Computed values

- La5YAs6 in C2/m: LDA (remark: doubtful: it includes the strain energy of another functional's geometry) enthalpy of formation -1.55 eV per atom
- CoNi4Cu3 in P2/m, V_Ni[0] center (next to 4 Co, 2 Cu and 6 Ni), supercell of 32 atoms: r²SCAN avg. 1NN radial relaxation around the defect (+ outward, − inward) -0.027 Å, maximum host-atom displacement Δr_max 0.059 Å
- Ba3BiO in Pm-3m, In substituting for Bi, 1 in 8: r²SCAN+SOC (remark: doubtful) N(E) within ~0.4 eV of EF 0.527 states/eV per atom
- LiSeAsS in Cm: GGA-PBEsol atomic volume 19.6 Å^3/atom
- NiFe in P4/nmm, (100) surface, 4.9 Å film: GGA-PBEsol mean nearest-neighbour (NN) spacing 2.404 Å, z_max − z_min of the slab's atomic positions 3.534 Å, smallest interatomic separation 2.398 Å
- AgSnBi in R-3m, Ag_i[0] center, supercell of 24 atoms: GGA-PBEsol N(E) within ~0.4 eV of EF 0.346 states/eV per atom
- Ga5AlP4Sb2 in Pmm2: r²SCAN lattice parameter a 4.015 Å, lattice constant b 12.06 Å, unit cell dimension c 5.674 Å
- TiPtAu7 in Imm2: r²SCAN+SOC (remark: doubtful: it includes the strain energy of another functional's geometry) enthalpy of formation -0.15 eV per atom
- (101)-oriented BaIn2Te4 surface in P4/nbm, 10.9 Å thick film: HSE ionization potential 5.68 eV
- Sr2Ca4La in P3m1, V_Ca[0] center (next to 6 Ca and 6 Sr), 28-atom cell, μi = μi(pure element): PBEsol+SOC formation energy 1.09 eV
- MgPt5Ag2 in I4/mmm: EAM (force field) elastic stiffness coefficient c44 68.26 GPa, polycrystalline Poisson's ratio ν (Hill average) 0.383, longitudinal wave velocity of the polycrystalline aggregate 4.111 km/s, polycrystalline transverse sound velocity 1.793 km/s, elastic-constant Debye temperature TD 241.9 K
- ScCoGa3 in Pm-3m, Li_Ga center (14-fold site), 1 of 18 replaced: PET-OMat-S (machine-learned potential) ΔE_sub -0.38 eV
- (10-11)-oriented PtAg2 surface in P-3m1, 9.2 Å thick film: r²SCAN WF 4.62 eV
- HfTa2AlC2 in P6_3/mmc: HSE enthalpy of formation -0.80 eV per atom
- InGa4Bi in P6/mmm, (11-20) surface, 9.5 Å film: HSE (remark: doubtful: it includes the strain energy of another functional's geometry) surface energy per unit area 0.36 J m⁻²
- Ta2NbW3 in Cmmm: HSE N(E) within ~0.4 eV of EF 0.651 states/eV per atom